Simulation summary

* Cl at the Σ5 (310)[001] symmetric tilt grain boundary in bcc W, one solute atom per 0.79 nm²: r2SCAN (remark: only its sign was checked against measurements) change in ideal work of separation per segregant atom, Rice-Wang thermodynamic model, segregant at its most favourable site on either fracture surface (negative if embrittling) -5.57 eV, change in work of separation per area, solute in the most favourable surface site on either side of the fracture -1.12 J/m2
* substitutional Si (for Al) at the NiAl/wurtzite-AlN (110)/(000-1) coincidence interface, AlN N-terminated, one solute atom per 0.93 nm², matched at 8:11 surface cells, rotated by 12.4°, AlN strained by 3.7% and -2.7%: PBEsol (remark: the same calculation in r2SCAN missed its lab check; an idealized interface, with no sites tried inside the AlN; the conductor would break within itself first) Δ(2γ_int) per solute atom in the Rice-Wang model, solute on the NiAl fracture surface (negative = embrittling) -0.07 eV